Computed values

With r²SCAN, we obtain for CoNi3Si8 (Pm-3m) (remark: doubtful) an electronic density of states near the Fermi level (within about 0.4 eV) of 0.138 states/eV per atom.